Computed values

At the PBE level, V₅ZnB₄ in P4/m, No. 83 shows a mean atomic volume of 9.9 Å3/atom.

According to r²SCAN, Cs2RbK(O2)2 in C2 (gap: HSE06, wavelength: 589, thickness: 500) has a calculated Kane energy parameter of the lowest vertical band-to-band transition of 0.00 eV.

At the HSE06 level, potassium tin triiodide (KSnI₃) in Pnma, No. 62 shows a calculated bandgap of 2.70 eV.

Experiment gives CaFe2As2 (I4/mmm) an ordered moment of 0.8 μB (for Fe). At the r²SCAN level, calcium iron arsenide (CaFe₂As₂) in I4/mmm, No. 139 shows a maximum atomic magnetic moment μ_max of 2.80 μB, a magnetization of 0.00 T, an unsigned degree of spin polarisation at EF of 0.0 % and a ferromagnetic stabilization energy relative to the lowest competing magnetic order of -140 meV per magnetic atom.

According to r²SCAN, Cs₂Hg₂InPb in C2/m, No. 12 has a magnetic moment of 0.00 μB/atom.

According to r2SCAN+U, GdU₂O₆ in Imm2, No. 44 has a calculated bandgap of 0.74 eV.

At the r²SCAN level, Ba₂NbN₃ in Cmc2₁, No. 36 shows a ΔEf of -1.22 eV/atom.

According to r²SCAN, VRe₅B₃ in Fmm2, No. 42 has a magnetic moment of 0.00 μB/atom.

At the r²SCAN level, calcium bismuth tantalate (CaBi₂Ta₂O₉) in Fmm2, No. 42 shows a calculated smallest valence-to-conduction band separation at the same k-point of 3.38 eV.

At the r²SCAN level, V₂OsBe in Ama2, No. 40 shows a mass density of 10.29 g/cm³, a cohesive energy per atom of 5.62 eV/atom and an electronic density of states at the Fermi level N(EF) of 0.63 per eV per atom.

At the PBE level, CeTa₄B₅ in Cmcm, No. 63 shows a mass density of 11.82 g/cm³, a decomposition energy ΔEd (compound minus competing phases) of 16 meV/atom, a cohesive energy per atom of 7.54 eV/atom and an electronic density of states at the Fermi level N(EF) of 0.46 per eV per atom.

When FeS (NiAs type, P63/mmc) is measured, the cohesive energy is 4.14 eV per atom. When FeS (mackinawite, P4/nmm) is measured, the density is 4.3 g/cm³ (natural mineral, minor Ni, calculated from X-ray cell). At the r²SCAN level, mackinawite (iron monosulfide) in P4/nmm, No. 129 (non-spin-polarized) shows a mass density of 4.39 g/cm³, a cohesive energy per atom of 4.12 eV/atom and an electronic density of states at the Fermi level N(EF) of 0.405 per eV per atom.

At the r2SCAN+U+rVV10 level, double perovskite NiMnSc₂O₆ shows a mean atomic volume of 9.8 Å3/atom.

At the r2SCAN+rVV10 level, La₂FeO₂Cl₄ in P4̄m2, No. 115 shows a mass density of 4.53 g/cm³, a decomposition energy ΔEd (compound minus competing phases) of 73 meV/atom and a cohesive energy per atom of 5.43 eV/atom.

At the PBE level, K₇AsTe₂ in P6₃/mmc, No. 194 shows a calculated bandgap of 0.49 eV.

At the r²SCAN level, TaNbCo₄In₂ in R3̄m, No. 166 shows a mass density of 10.65 g/cm³, a decomposition energy ΔEd (compound minus competing phases) of 0 meV/atom, a cohesive energy per atom of 4.90 eV/atom and an electronic density of states at the Fermi level N(EF) of 0.20 per eV per atom.

As measured, CaSO4 (CaSO4 II (anhydrite), Cmcm) has a density of 2.96 g/cm³. As measured, CaSO4 (Cmcm) has a cohesive energy of 2887.8 kJ/mol (298 K, enthalpy of atomisation at 298.15 K). At the r²SCAN level, anhydrous calcium sulfate (CaSO₄) in P4₂nm, No. 102 shows a mass density of 2.35 g/cm³, a decomposition energy ΔEd (compound minus competing phases) of 218 meV/atom and a cohesive energy per atom of 4.91 eV/atom.

According to HSE06, potassium aluminium molybdate (KAlMo₂O₈) in P3̄m1, No. 164 has a mean atomic volume of 16.1 Å3/atom.

According to r2SCAN+U, Cs₂LiCrF₆ in P3̄m1, No. 164 has a mean atomic volume of 17.0 Å3/atom.

According to r2SCAN+U+rVV10, SrMn₂O₄ in I4₁/a, No. 88 has a decomposition energy ΔEd (compound minus competing phases) of 29 meV/atom.

At the r²SCAN level, TlFeO₃ in P6₃/mmc, No. 194 shows a magnetic moment of 0.00 μB/atom.

At the r²SCAN level, Cu₃Au₃Si in R3̄m, No. 166 shows a mass density of 13.05 g/cm³, a decomposition energy ΔEd (compound minus competing phases) of 96 meV/atom, a cohesive energy per atom of 3.75 eV/atom and an electronic density of states at the Fermi level N(EF) of 0.37 per eV per atom.

At the PBE level, Rb2CaXeO6 in Fm-3m shows a ΔEf of -0.81 eV/atom.

According to HSE06, Pb₂HgO₂Br₂ in C2/m, No. 12 has a calculated smallest valence-to-conduction band separation at the same k-point of 3.29 eV.